| Formula | Space group | Case | Method | Remark | Result | measured |
|---|---|---|---|---|---|---|
| HfO6SnZn2 | R3 | neutral missing Hf atom (v_Hf), 40-atom cell | PBE | - | calculated largest energy gap near the Fermi level 2.202 eV; calculated E_gap (HOMO-LUMO) 0.000 eV | - |
| AsCr2Sb | Pmn2_1 | - | PET-OMat-S (machine-learned potential) | - | bulk modulus B_0 58 GPa | - |
| InTe | P-6m2 | 2D sheet, 3 layers | MACE-MPA-0+D3(BJ) (machine-learned potential) | - | cleavage energy 0.30 J m⁻² | - |
| InPS4 | I-4 | substitutional Cd on the In site (Cd_In), 1 in 5 | PW91 | doubtful | total spin moment per cell 0.000 Bohr magnetons; highest spin magnetic moment among all atomic sites 0.000 Bohr magnetons | - |
| CdO2Zn (100) surface | Pmn2_1 | 10.2 Å film | PBEsol+D3(BJ) | - | surface energy 1.38 J m⁻² | - |
| GaSe | C2/m | - | r2SCAN+D3(BJ) | - | lattice constant a 10.10 Å; lattice constant b 3.775 Å; unit-cell parameter c 5.485 Å; ρ 4.914 g/cc; average distance from each atom to its closest neighbor 2.451 Å; angle between the a and c axes of the conventional cell 105.9 degrees | GaSe (hexagonal (lamellar)): density = 5.01 g/cm³ |
| Be2Li | Fd-3m | neutral missing Li atom (v_Li), 48-atom cell, Be-rich | PET-MAD-S 1.6 (machine-learned potential) | - | defect formation enthalpy ΔH_f 2.09 eV | - |
| Ga3InN4 | Pm | neutral missing Ga atom (v_Ga) (site 3 of 3), 32-atom cell, from the pure elements | RPBE | doubtful: it includes the strain energy of another functional's geometry | defect formation enthalpy ΔH_f 6.59 eV | - |